First-principles data

* Mn solute at the Σ9 (114)[1-10] STGB in fcc Rh, dopant on Rh site, 3.26 dopant atoms/nm²: r2SCAN closest Mn-Mn approach 2.69 angstrom, nearest-neighbor Mn-Rh distance (shortest) 2.75 angstrom, manganese solute charge by Bader partitioning 0.83 e, normal expansion relative to the clean grain boundary 0.04 angstrom, magnetic moment of the Mn impurity 4.07 μ_B